Computed values

SiMe3(OEt) adsorbed on bare θ-TaN(0001), ending in Ta, coverage 1.12 per nm², intact
functional: rev-vdW-DF2
remark: the surface is metastable, as it has a lower form; at best metastable, as a reacted form is lower in r2SCAN+rVV10
shortest bond length between an O atom of the adsorbate and an Ta atom of the surface: 2.21 Å